[r2SCAN+rVV10] CoPt2 in I4/mmm, (100) surface, 4.0 Å film: workfunction = 4.77 eV
[r2SCAN+rVV10] Sn2Ni in Pnma, (010)-oriented surface, slab thickness = 8.0 Å: workfunction = 4.53 eV